[rev-vdW-DF2//r²SCAN+rVV10] α-cristobalite SiO2(101) (Si-H coverage 4.9 nm⁻²), reaction Si-H* + MoCl5 → Si-Cl* + MoHCl4, 1.63 nm² cell (remark: not checked against measurements): E(adsorbed products) − E(separated reactants) = -0.49 eV, ΔE_r for non-interacting reactants going to non-interacting products = -0.18 eV, energy cost of desorbing the volatile by-product = 0.31 eV